First-principles data

* substitutional Sc on the Al site with a paired N vacancy at the 180° domain boundary on the (10-10) plane in wurtzite AlN, IDB* (zigzag) domain wall, total defect charge q = +1, defect at x, y, z = (0.333, 0.667, 0) and (0.333, 0.667, -0.5) in the non-polar parent phase cell, one per 93 Å² of wall area, no bowing or kinks during wall motion: PBEsol on r²SCAN+rVV10 geometries (remark: not checked against measurements; uncorrected for its images' field, which can attract the wall) energy barrier for the domain wall to step through the defect in the easier direction 2.775 eV, migration barrier for the domain-wall step through the defect, harder direction 3.072 eV, overall migration barrier of the domain wall past the defect in the easier direction 3.153 eV, largest overall uphill energy for the domain wall to get past the defect, harder of the two directions 3.321 eV
* the gas-phase reaction Al(C2H5)2(dmap) → Al(CH3N(CH3)CHCH(CH3)O)(C2H5) + C2H6, dmap: 1-dimethylamino-2-propoxide: transition-state theory on r²SCAN-D4//PBE0-D3(BJ) with Lindemann falloff (remark: the same calculation in ωB97M-V missed its lab check on main-group rates) log10 of the first-order rate constant in s⁻¹ at 300 °C under 100 Pa of N2 -8.1
* ZrO2 in the antipolar Pbca structure with a cation-site Ce doping level of 9.38%, zero pressure, one Zr29Ce3O64 SQS: r²SCAN+rVV10 cell volume per cation 34.36 Å3
* gas-phase ion-pair formation e⁻ + YCl2(NEtMe) → YCl(NEtMe)⁺ (rearranged) + Cl⁻ + e⁻: ωB97M-V//ωB97X-D3(BJ) (remark: not checked against measurements) thermochemical threshold at 0 K 7.36 eV